Simulation summary

According to hybrid DFT (HSE06), hydrogen at an interstitial site near the interface of nitrided SiO₂ with the polar basal faces of 4H-SiC (0.2 Å inside amorphous SiO₂ from interface 2 between nitrided SiO₂ and the (000-1) C face of 4H-SiC, coordinated by 1 N (q = +1) or 1 C (q = -1)) (remark: one site in one model; its rebonding leaves an atom further out short of a bond) has a net spin moment (charge state -1) of 0.00 μB, a length of the H atom's shortest bond, to C (charge state -1) of 1.092 Å and an intrinsic atomic orbital (IAO) charge of the H atom (charge state -1) of 0.20 e.
According to hybrid DFT (HSE06), missing O atom with 2 H atoms added, near the boundary of amorphous HfO₂ on amorphous SiO₂ (at a depth of 2.7 Å in amorphous HfO₂ from interface 1) (remark: one site in one model) has a net spin moment (charge state 0) of 0.00 μB.